Simulation summary

With mTASK, we obtain for BaLi2GeS4 (space group I-42m) a mean electron mass of 0.51 electron masses.
Calculations on AlNiO3 (space group #161) (same cell size and shape as TiNiO3) with rSCAN yield a theoretical band gap of 0.0 eV.
Calculations on NdNb2Al4 (space group I4/mmm) with PBEsol (remark: doubtful) yield a volume of 18 Å³ per atom.
Calculations on Y6Al2CN (space group #123) with LDA yield a volume of 21 Å³ per atom.
Calculations on Sr2NiCuP2 (space group #187) with HSE06 yield an energy of formation of -0.9 eV per atom.
With Stillinger-Weber (force field), we obtain for Hg6Zn4Se2TeS7 (space group Pm) (remark: without LO-TO splitting) a top optical phonon of 443 cm⁻¹.
With HSE06, we obtain for Zr3Ti3CN2 (space group #157) a theoretical band gap of 0.0 eV.
Calculations on Ti8Co7Ir (space group #139) (at 8 GPa) with PBEsol yield a net moment of 0.3 μB per atom.
Calculations on C9H6FeO8 (space group P-1) (at 1.5 GPa) with optB88-vdW yield a theoretical smallest direct gap of 2.368 eV.
Calculations on C4H8N10O8 (space group #2) ((001) in-plane biaxial strain of +1.5%) with HSE06+D3(BJ) (remark: doubtful) yield a hole mass (harmonic mean over directions) of 6.150 m_e.
Calculations on rutile VO2 (space group P42/mnm) (-1.5% uniaxial strain along [110]) with BEEF-vdW yield a net moment of 0.3 μB per atom.
Calculations on TaPd5Si (space group #123) with r2SCAN yield a theoretical band gap of 0.0 eV.